Computed values

Q: What does r²SCAN+rVV10 give for α-CdSO4 [Pmn21]?
A: The G$_{VRH}$ is 31.42 GPa and the E$_{Hill}$ is 83.35 GPa.

Q: What does PET-OMat-S (machine-learned potential) give for AgAsBrNi [R3m] (remark: without LO-TO splitting)?
A: The highest Γ-point phonon frequency is 218 cm^-1.

Q: What does PBE give for Pb$_{2}$Se$_{5}$Te [C2/c] (remark: doubtful: the gap is so narrow that the bands may be inverted)?
A: The electron effective mass m* is 0.20 mₑ.

Measurements on ZrO2 (cubic fluorite, Fm-3m) at ambient pressure find a band gap of 5.8 eV (indirect).
Task: estimate the GW (G0W0@LDA) result for cubic ZrO2 [Fm-3m] (at 3 GPa).
Answer: calculated band gap 5.08 eV

Task: estimate the PBE+D3(BJ) result for Mo$_{2}$SeTe$_{7}$W$_{2}$ [Pm].
Answer: formation energy -0.21 eV atom⁻¹

Task: estimate the PBE result for Mn$_{8}$Ni$_{4}$Y [I4/mmm].
Answer: formation energy -0.04 eV atom⁻¹

Q: What does PBE give for BaHf$_{2}$O$_{6}$Sr [P4/mmm] (in the unit cell of BaSrTi$_{2}$O$_{6}$)?
A: The incompressibility is 291 GPa.

Q: What does r2SCAN give for Ge$_{2}$TaZr [Cmmm] (at p = 5 GPa)?
A: The density of electronic states g(E) within roughly 0.2 eV on either side of the Fermi level is 0.388 states/eV per atom and the Fermi velocity averaged over the Fermi surface is 5.848 10⁵ m/s.

Q: What does LAK give for MgCu2-type Al$_{2}$Ca?
A: The density of electronic states g(E) within roughly 0.2 eV on either side of the Fermi level is 0.396 states/eV per atom.

Task: estimate the PBEsol result for CeHgSn [P6$_{3}$mc].
Answer: formation energy -0.46 eV atom⁻¹

Q: What does PBEsol give for AlGaO$_{4}$Zn [Imma] ((001)-plane biaxial strain: -2.4%)?
A: The a-axis lattice constant is 5.636 Å, the b is 5.709 Å, the lattice parameter c is 8.466 Å, the density is 5.513 g/cm³, the average nearest-neighbor distance ⟨d$_{NN}$⟩ is 1.927 Å and the minimum distance from Ga to its nearest neighbors is 1.957 Å.

Task: estimate the PBE result for KLaSn2O6 [Amm2] (at 4 GPa).
Answer: a-axis lattice constant 8.199 Å, b 5.742 Å, lattice parameter c 5.742 Å, density 6.283 g/cm³, average nearest-neighbor distance ⟨d$_{NN}$⟩ 2.191 Å and ⟨d⟩ from the Sn site to its 6 NNs 2.052 Å

Q: What does rSCAN give for AlB3N4 [P-43m]?
A: The calculated lowest direct bandgap is 4.185 eV.

Q: What does MACE-MPA-0 (machine-learned potential) give for Hf$_{2}$Se$_{10}$Zr$_{3}$ [I4/mmm]?
A: The lowest optical phonon frequency at Γ (imaginary shown as negative) is -25.57 cm^-1.

Q: What does PBE give for HfW2MoN4 [P3m1] (+4.5% shear strain between [1-100] and [11-20])?
A: The average nearest-neighbor distance ⟨d$_{NN}$⟩ is 2.190 Å, the minimum distance from Hf to its nearest neighbors is 2.255 Å and the d$_{max}$ from Hf to its first coordination shell is 2.289 Å.

Q: What does PET-OMat-S (machine-learned potential) give for NiSbTe$_{4}$ [P2/m]?
A: The average volume per atom is 27.4 Å³/atom.